Simulation summary

formula; space group; case; lab value; method; result
monoclinic Ga2MgSe2Te2; C2; -; -; BEEF-vdW; energy of formation -0.65 eV per atom
cubic CuInLa2; Fm-3m; cell parameters taken from La2AgCu; -; HSE06; calculated band gap 0.00 eV
orthorhombic AlCuNiPt; Pmmm; -; -; RPA@r2SCAN; energy of formation -0.56 eV per atom
orthorhombic BaNi2Si; Pmmn; -; -; HSE06; elastic Debye temperature 237.6 K
rhombohedral AuO2Y; R-3m; -; -; MACE-MPA-0 (machine-learned potential); "shear modulus (Hill average) 33.92 GPa; Young's modulus (Hill average) 92.85 GPa; elastic constant C11 175.5 GPa; elastic constant C12 79.05 GPa; elastic constant C13 83.17 GPa; elastic constant C33 226.4 GPa"
Pb2STe; R-3m; -; -; r2SCAN; volume 30.5 Å³ per atom
rock-salt PbSe; -; -; smallest direct gap = 0.29 eV (rocksalt, 300 K, direct); r2SCANh+SOC; calculated smallest direct gap 0.318 eV
YRhCuSi2; I-4m2; -; -; PET-OMAD-S (machine-learned potential); energy of formation -0.88 eV per atom